First-principles data

| crystal | symmetry | system | functional | ⁶⁹Ga quadrupole coupling constant [MHz] | Voronoi spin population of the atom [electrons] |
|---|---|---|---|---|---|
| wurtzite GaN | P63mc | Mn on Ga's site next to Zn on Ga's site, charge 0, spin 3/2, about Cs symmetry, nucleus: Ga with 4 N at 1.93 to 2.00 Å, 3.18 Å from the atom with the most spin | r2SCAN on HSE06 geometries | 16.7 | 0.006 |